DFT results

Crystal  Case  Method  Remark  Result
SiO2 on Si0.5Ge0.5(001) with the in-plane lattice parameter of the Si0.5Ge0.5 fixed to that of Si  Si dangling bond (backed by two Si and one Ge, a centre of the Pb family) near the interface, 0.9 Å into the Si0.5Ge0.5 from interface 1, total charge 0, reaction: Si-H + HF → Si-F + H2  HISS  one path at one site in one model; not checked against measurements  energy of the initial state relative to the neutral passivated site alone and HF in the gas -0.21 eV; energy of the transition state relative to the neutral passivated site alone and HF in the gas 1.54 eV; reaction energy from separated reactants to separated products -0.81 eV
Si-centred dangling bond with mixed Si₂Ge back-bonding in HfO2/SiO2/Si0.75Ge0.25(001) strained to Si  0.4 Å into the Si0.75Ge0.25 from interface 1, the upper (001) face of Si0.75Ge0.25 against SiO2, total charge 0, reaction: Si-H + HF → Si-F + H2  RPBE  one path at one site in one model; not checked against measurements  energy of the initial state relative to the neutral passivated site alone and HF in the gas -0.60 eV; energy of the transition state relative to the neutral passivated site alone and HF in the gas 1.58 eV; energy of the final state relative to the neutral passivated site alone and HF in the gas -0.84 eV; reaction energy from separated reactants to separated products -0.82 eV
a Si dangling bond (backed by two Si and one O) near the interface of HfSiO4 on Si(001)  0.7 Å into the Si from interface 1, the upper (001) face of Si against HfSiO4, total charge 0, reaction: Si-H + HF → Si-F + H2  HISS  one path at one site in one model; not checked against measurements  energy of the initial state relative to the neutral passivated site alone and HF in the gas 0.20 eV; energy of the transition state relative to the neutral passivated site alone and HF in the gas 0.84 eV; energy of the final state relative to the neutral passivated site alone and HF in the gas -0.84 eV; reaction energy from separated reactants to separated products -1.12 eV